Computed values

r2SCAN gives the Mössbauer hyperfine parameters of 237Np in TlPaNpO6 (Imma) a Np isomer shift relative to NpAl2 of -62 mm/s.

r2SCAN gives Mg5In4 (I4/mmm) a Fermi-level DOS projected onto In 5s orbitals (per eV per In atom) of 0.12 and a Fermi-level DOS projected onto In 5p orbitals (per eV per In atom) of 0.44.